Simulation summary

| Compound | Symmetry | Theory | E_f [eV atom⁻¹] |
|---|---|---|---|
| K₄O₁₂Pu₃Zn | Im-3m | r²SCAN | -2.4 |